At the DFT-PBEsol level, monoclinic BaSnP2O8 (#12) (+0.8% [001] uniaxial strain) (remark: doubtful) shows a harmonic mean of the directional hole effective masses of 2.288 m0.